Formula  Case  Functional  Remark  Result
hydroxyl-terminated wurtzite ZnO(0001) with bridging OH at a surface density of 5.6 nm⁻²  surface Zn atom (bonded to 4 O; 1.3 Å below the adsorbate-free surface's top heavy atom; one of 2 alike) beside the adsorbed product of the step OH* + H2S → SH* + H2O, at a coverage of 0.92/nm²  HSE06 ΔSCF on r²SCAN+rVV10 geometries  its lab check passed, but had no case like this; the slab has an unscreened polarization field; the slab's own field lowers the top's lines by roughly 0.2 eV against the substrate's; the product may have lower forms  XPS chemical shift of Zn 2p3/2 from the substrate component 0.72 eV
bare C54-TiSi2(001)  Zn atom (bonded to 2 C, and to 2 Si and 2 Ti of the surface) of intact adsorbed ZnMe2, coverage 0.64 per nm²  r²SCAN ΔSCF on r²SCAN+rVV10 geometries  not checked against measurements; the thin slab distorts; the surface is metastable, as it has a lower form  core-level Zn 2p3/2 binding-energy shift (relative to Zn bonded to 2 C in gaseous ZnMe2, after adding the adsorbate-free surface's work function) -3.38 eV; initial-state part of the Zn 2p3/2 shift (relative to Zn bonded to 2 C in gaseous ZnMe2, after adding the adsorbate-free surface's work function) 0.29 eV; final-state (screening) part of the Zn 2p3/2 shift (relative to Zn bonded to 2 C in gaseous ZnMe2, after adding the adsorbate-free surface's work function) -3.67 eV
amorphous InGaZnO$_{4}$ with 6.9 OH groups/nm²  Zn atom (bonded to 3 O of the surface) of the adsorbed product of the step O-H* + O-ZnEt* → (O)2Zn* + C2H6 (earlier: ZnEt2 binds at O-H and loses Et as C2H6), at a coverage of 0.86/nm²  r²SCAN ΔSCF on r²SCAN+rVV10 geometries  its lab check passed, but had no case like this; one small patch, and a learned potential made the glass; the surface is metastable, as it has a lower form; the product may have lower forms  XPS chemical shift of Zn 2p3/2 from the substrate component 1.42 eV; Zn 2p3/2 initial-state shift vs. the substrate line 1.15 eV; final-state contribution to the Zn 2p3/2 core-level shift relative to the substrate peak 0.27 eV